compound  space group  theory  result
Ga₃AlP₄  P-43m  DFT-PBE  polycrystalline shear modulus in the Voigt-Reuss-Hill approximation 48.08 GPa; aggregate Young's modulus Y (VRH) 119.8 GPa; single-crystal elastic constant C11 125.9 GPa; single-crystal elastic constant C12 55.06 GPa; single-crystal elastic constant C44 59.01 GPa
SnCa₂Sr₂Ge  Pmn2₁  PET-OMat-S (machine-learned potential)  polycrystalline shear modulus in the Voigt-Reuss-Hill approximation 19.01 GPa; aggregate Young's modulus Y (VRH) 46.90 GPa; highest Γ-point phonon frequency of the simulation cell 185.1 cm-1; mixing enthalpy with respect to Pnma SrCaSn and Pnma SrCaGe 8.227 meV per atom; polycrystalline Poisson's ratio ν (Hill average) 0.234; longitudinal wave velocity of the polycrystalline aggregate 3.833 km s⁻¹
AgHg3Li12  Pm-3m  SevenNet-l3i5 (machine-learned potential)  polycrystalline shear modulus in the Voigt-Reuss-Hill approximation 6.95 GPa; aggregate Young's modulus Y (VRH) 18.81 GPa; highest Γ-point phonon frequency of the simulation cell 321.5 cm-1; mixing enthalpy with respect to Fm-3m HgLi₃ and Fm-3m AgLi₃ 4.549 meV per atom; polycrystalline Poisson's ratio ν (Hill average) 0.352
InGaSb2  P3m1  PET-OMat-S (machine-learned potential)  polycrystalline shear modulus in the Voigt-Reuss-Hill approximation 20.87 GPa; aggregate Young's modulus Y (VRH) 53.10 GPa; single-crystal elastic constant C11 68.27 GPa; single-crystal elastic constant C12 27.68 GPa; single-crystal elastic constant C13 19.12 GPa; single-crystal elastic constant C33 80.81 GPa
In₈Mg₄SbAs₃  Cm  PET-OMat-S (machine-learned potential)  polycrystalline shear modulus in the Voigt-Reuss-Hill approximation 7.03 GPa; aggregate Young's modulus Y (VRH) 19.62 GPa; highest Γ-point phonon frequency of the simulation cell 252.2 cm-1
In2Ga2AlP5  R3m  MACE-MPA-0 (machine-learned potential)  polycrystalline shear modulus in the Voigt-Reuss-Hill approximation 36.03 GPa; aggregate Young's modulus Y (VRH) 93.47 GPa; single-crystal elastic constant C11 130.3 GPa; single-crystal elastic constant C12 50.85 GPa; single-crystal elastic constant C13 45.86 GPa; single-crystal elastic constant C33 145.4 GPa
BaFe2PAs  I4mm  PET-OMat-S (machine-learned potential)  polycrystalline shear modulus in the Voigt-Reuss-Hill approximation 44.25 GPa; aggregate Young's modulus Y (VRH) 111.9 GPa; single-crystal elastic constant C11 143.1 GPa; single-crystal elastic constant C12 45.96 GPa; single-crystal elastic constant C13 51.67 GPa; single-crystal elastic constant C33 127.8 GPa
CuNiCo  P3m1  PET-OMat-S (machine-learned potential)  polycrystalline shear modulus in the Voigt-Reuss-Hill approximation 75.36 GPa; aggregate Young's modulus Y (VRH) 198.0 GPa; single-crystal elastic constant C11 311.6 GPa; single-crystal elastic constant C12 129.1 GPa; single-crystal elastic constant C13 98.58 GPa; single-crystal elastic constant C33 319.4 GPa